Simulation summary

Compound, Symmetry, System, Functional, Remark, Result
Y3CBi, P4/mbm, -, HSE06, -, average DOS within approximately ±0.2 eV of the Fermi level 0.520 states/eV per atom
(110)-oriented In4Ti5 surface, I4/mmm, slab thickness = 14.3 Å, r²SCAN, -, surface energy 1.7 J m⁻²
VCsN2, Fd-3m, "neutral vanadium-site vacancy, 32-atom supercell, referenced to the pure elements", mBEEF, doubtful: it includes the strain energy of another functional's geometry, E_f 11.3 eV
CoAsS, Pmn21, "(010) surface, 13.6 Å film", HSE06, -, average DOS within approximately ±0.2 eV of the Fermi level 0.109 states/eV per atom
MoTaSi, Pnma, -, PBEsol, -, average DOS within approximately ±0.4 eV of the Fermi level 0.664 states/eV per atom
InHf2N, P6_3/mmc, "neutral antisite Hf on the In sublattice, periodic cell with 32 atoms", r²SCAN, -, mean outward NN displacement Δr around the defect 0.011 Å; largest displacement of a host atom 0.054 Å
SnCaSr2Te4, P2/m, -, PBEsol, -, calculated widest DOS gap near the Fermi level E_F 1.565 eV; calculated energy separation between the highest filled and lowest empty states 1.565 eV
C2N2H5Cl, Cmc21, -, HSE06+D3, doubtful, conduction-band effective mass 2.85 mₑ